Simulation summary

Q: What does SG4 give for CsMg4P2As (space group P4/mmm, #123)?
A: The elastic Debye temperature is 288.1 K.

Task: estimate the PBEsol result for CaLaAg4 (space group Imm2).
Answer: elastic Debye temperature 186.4 K

Task: estimate the PBEsol result for Ba4H4At3Br (space group I4mm).
Answer: elastic Debye temperature 165.7 K

Task: estimate the SevenNet-0 (machine-learned potential) result for InGa3P2Sb2 (space group Amm2, #38).
Answer: elastic Debye temperature 206.6 K

Q: What does HSE06 give for HfTiInAl (space group P4mm, #99)?
A: The elastic Debye temperature is 362.9 K.

Q: What does PBEsol+D3(BJ)+SOC give for SrAc2S2H4 (space group I4/mmm, #139)?
A: The elastic Debye temperature is 334.1 K.

Q: What does PBEsol give for Al5N2As3 (space group Imm2, #44)?
A: The elastic Debye temperature is 485.4 K.

Q: What does HSE06 give for ordered LaIn0.5Al0.5 (space group P4/mmm, #123)?
A: The elastic Debye temperature is 240.6 K.

Q: What does HSE06 give for Mg2CdZnTe4 (space group I-42m, #121)?
A: The elastic Debye temperature is 191.9 K.

Q: What does PBEsol give for GeSi3C3Sn (space group R3m, #160)?
A: The elastic Debye temperature is 552.3 K.

Task: estimate the PBEsol result for CsLiHfBr4Cl2 (space group C2).
Answer: elastic Debye temperature 113.5 K

Task: estimate the PBEsol result for Nb8In (space group Fmmm, #69).
Answer: elastic Debye temperature 317.4 K